First-principles data

PBE gives BaMnPBi [I4/mmm] (-3% uniaxial strain along [001]) (remark: not the ground state) a volume of 27.4 Å³ per atom.